Cu₂O(100) with bridging OH at an areal density of 5.6/nm², standing in for copper's native oxide, tetrakis(dimethylamido)molybdenum adsorbed, 1.43 nm² cell
functional: transition-state theory on optB88-vdW//r2SCAN+rVV10
remark: not checked against measurements
Arrhenius activation energy of molecular desorption (250 °C): 1.08 eV
log10 of the rate constant of molecular desorption in s⁻¹ (150 °C): 5.2
log10 of the rate constant of molecular desorption in s⁻¹ (250 °C): 7.7
log10 of the rate constant of molecular desorption in s⁻¹ (350 °C): 9.4
log10 of the rate constant of molecular desorption in s⁻¹ (450 °C): 10.6

pristine Cu(111), RuO4 adsorbed on a full inhibitor layer of 3-hexyne (bound by hexyne → C6H9* + ½ H2; 2.7 per nm²), less one molecule per cell,, 1.48 nm² cell
functional: transition-state theory on optB88-vdW//r2SCAN+rVV10
remark: not checked against measurements; with estimated vibrations
Arrhenius activation energy of molecular desorption (250 °C): 2.63 eV
log10 of the rate constant of molecular desorption in s⁻¹ (150 °C): -14.3
log10 of the rate constant of molecular desorption in s⁻¹ (250 °C): -8.3
log10 of the rate constant of molecular desorption in s⁻¹ (350 °C): -4.3

hydroxylated monoclinic ZrO2(-111), with 4.5 bridging OH per nm², MoO2Cl2 adsorbed on a full inhibitor layer of aniline (bound by aniline + OH* → C6H6N* + H2O; 2.3 per nm²), 1.33 nm² cell
functional: transition-state theory on optB88-vdW//r2SCAN+rVV10
remark: not checked against measurements; with estimated vibrations
Arrhenius activation energy of molecular desorption (400 °C): 1.93 eV
log10 of the rate constant of molecular desorption in s⁻¹ (250 °C): 0.1
log10 of the rate constant of molecular desorption in s⁻¹ (400 °C): 4.2
log10 of the rate constant of molecular desorption in s⁻¹ (550 °C): 6.8

pristine Mo(110), MoOCl4 adsorbed on a full inhibitor layer of butanal (bound by butanal → C4H7O* + ½ H2; 5.9 per nm²), less one molecule per cell,, 1.54 nm² cell
functional: transition-state theory on rev-vdW-DF2//r2SCAN+rVV10
remark: not checked against measurements; it binds more strongly between the inhibitors; the adsorbed precursor is ionized, so this holds only at about one per cell; with estimated vibrations
Arrhenius activation energy of molecular desorption (400 °C): 1.42 eV
log10 of the rate constant of molecular desorption in s⁻¹ (250 °C): 2.8
log10 of the rate constant of molecular desorption in s⁻¹ (400 °C): 5.9
log10 of the rate constant of molecular desorption in s⁻¹ (550 °C): 7.8

bare TiN(100), bis(cyclopentadienyl)ruthenium adsorbed on a full inhibitor layer of trimethoxy(propyl)silane (bound by Si(nPr)(OMe)3 → SiC5H13O2* + CH3O*; 1.7 per nm²), less one molecule per cell,, 1.78 nm² cell
functional: transition-state theory on optB88-vdW//r2SCAN+rVV10
remark: not checked against measurements; with estimated vibrations
Arrhenius activation energy of molecular desorption (250 °C): 0.92 eV
log10 of the rate constant of molecular desorption in s⁻¹ (150 °C): 5.3
log10 of the rate constant of molecular desorption in s⁻¹ (250 °C): 7.5
log10 of the rate constant of molecular desorption in s⁻¹ (350 °C): 8.9

model SiOCH: methylated a-SiO₂, 2.8 Si-CH₃ nm⁻², 1.4 OH nm⁻², dichlorodimethylsilane adsorbed, 1.45 nm² cell
functional: transition-state theory on HSE06-D3(BJ)//r2SCAN+rVV10
remark: not checked against measurements; one patch of a glass that a learned potential made; the slab may have a lower form
Arrhenius activation energy of molecular desorption (250 °C): 0.60 eV
log10 of the rate constant of molecular desorption in s⁻¹ (150 °C): 9.2
log10 of the rate constant of molecular desorption in s⁻¹ (250 °C): 10.6
log10 of the rate constant of molecular desorption in s⁻¹ (350 °C): 11.5
log10 of the rate constant of molecular desorption in s⁻¹ (450 °C): 12.1

pristine Co(0001), MoO2Cl2 adsorbed on a full inhibitor layer of aniline (bound by aniline → C6H6N* + ½ H2; 2.0 per nm²), 1.47 nm² cell
functional: transition-state theory on rev-vdW-DF2//r2SCAN+rVV10
remark: not checked against measurements; the inhibitors move aside, over an unknown barrier; with estimated vibrations
Arrhenius activation energy of molecular desorption (400 °C): 1.23 eV
log10 of the rate constant of molecular desorption in s⁻¹ (250 °C): 5.4
log10 of the rate constant of molecular desorption in s⁻¹ (400 °C): 8.0
log10 of the rate constant of molecular desorption in s⁻¹ (550 °C): 9.7

amorphous Si3N4 with 4.3 NH2 and 4.3 NH per nm², bis(cyclopentadienyl)dihydridomolybdenum adsorbed, 1.16 nm² cell
functional: transition-state theory on rev-vdW-DF2//r2SCAN+rVV10
remark: not checked against measurements; one patch of a glass that a learned potential made; the slab has a lower form
Arrhenius activation energy of molecular desorption (250 °C): 0.65 eV
log10 of the rate constant of molecular desorption in s⁻¹ (150 °C): 9.5
log10 of the rate constant of molecular desorption in s⁻¹ (250 °C): 11.0
log10 of the rate constant of molecular desorption in s⁻¹ (350 °C): 11.9
log10 of the rate constant of molecular desorption in s⁻¹ (450 °C): 12.6

amorphous HfO₂ with 6.7 OH/nm², tricarbonyl(trimethylenemethane)ruthenium adsorbed on a full inhibitor layer of butanethiol (bound by BuSH + OH* → C4H9S* + H2O; 3.3 per nm²), 1.19 nm² cell
functional: transition-state theory on r2SCAN+rVV10
remark: not checked against measurements; one patch of a glass that a learned potential made; with estimated vibrations
Arrhenius activation energy of molecular desorption (250 °C): 0.59 eV
log10 of the prefactor of molecular desorption in s⁻¹ (250 °C): 17.6
log10 of the rate constant of molecular desorption in s⁻¹ (150 °C): 10.6
log10 of the rate constant of molecular desorption in s⁻¹ (250 °C): 11.9
log10 of the rate constant of molecular desorption in s⁻¹ (350 °C): 12.8

amorphous TiO2 with 4.1 OH per nm², dichlorobis(cyclopentadienyl)hafnium adsorbed, 1.46 nm² cell
functional: transition-state theory on ωB97M-V//r2SCAN+rVV10
remark: not checked against measurements; one patch of a glass that a learned potential made
Arrhenius activation energy of molecular desorption (250 °C): 1.39 eV
log10 of the rate constant of molecular desorption in s⁻¹ (150 °C): 2.4
log10 of the rate constant of molecular desorption in s⁻¹ (250 °C): 5.6
log10 of the rate constant of molecular desorption in s⁻¹ (350 °C): 7.7
log10 of the rate constant of molecular desorption in s⁻¹ (450 °C): 9.2

pristine W(110), Mo(CO)6 adsorbed on a full inhibitor layer of butyl(dimethylamino)dimethylsilane (bound by SiMe2(nBu)(NMe2) → SiC8H20N* + ½ H2; 2.0 per nm²), 1.48 nm² cell
functional: transition-state theory on rev-vdW-DF2//r2SCAN+rVV10
remark: not checked against measurements; it binds more strongly between the inhibitors; with estimated vibrations
Arrhenius activation energy of molecular desorption (250 °C): 0.37 eV
log10 of the rate constant of molecular desorption in s⁻¹ (150 °C): 12.0
log10 of the rate constant of molecular desorption in s⁻¹ (250 °C): 12.9

amorphous Al₂O₃ with 7.2 OH/nm², MoCl5 adsorbed on a full inhibitor layer of ethanol (bound by EtOH + OH* → C2H5O* + H2O; 5.4 per nm²), less one molecule per cell,, 1.11 nm² cell
functional: transition-state theory on r2SCAN+rVV10
remark: not checked against measurements; one patch of a glass that a learned potential made; the slab has a lower form; with estimated vibrations
Arrhenius activation energy of molecular desorption (400 °C): 0.84 eV
log10 of the prefactor of molecular desorption in s⁻¹ (400 °C): 19.4
log10 of the rate constant of molecular desorption in s⁻¹ (250 °C): 11.3
log10 of the rate constant of molecular desorption in s⁻¹ (400 °C): 13.1

bare Ru(0001), tricarbonyl(trimethylenemethane)ruthenium adsorbed on a full inhibitor layer of benzotriazole (bound by benzotriazole → C6H5N3*; 1.9 per nm²), 1.57 nm² cell
functional: transition-state theory on optB88-vdW//r2SCAN+rVV10
remark: not checked against measurements; with estimated vibrations
Arrhenius activation energy of molecular desorption (250 °C): 0.77 eV
log10 of the rate constant of molecular desorption in s⁻¹ (150 °C): 8.4
log10 of the rate constant of molecular desorption in s⁻¹ (250 °C): 10.2
log10 of the rate constant of molecular desorption in s⁻¹ (350 °C): 11.3

clean (001) surface of C54-type TiSi₂, HfCl4 adsorbed on a full inhibitor layer of butanal (bound by butanal → C4H7O* + H*; 3.8 per nm²), 1.57 nm² cell
functional: transition-state theory on rev-vdW-DF2//r2SCAN+rVV10
remark: not checked against measurements; the inhibitors move aside, over an unknown barrier; the slab has a lower form; with estimated vibrations
Arrhenius activation energy of molecular desorption (250 °C): 1.24 eV
log10 of the rate constant of molecular desorption in s⁻¹ (150 °C): 2.8
log10 of the rate constant of molecular desorption in s⁻¹ (250 °C): 5.7
log10 of the rate constant of molecular desorption in s⁻¹ (350 °C): 7.6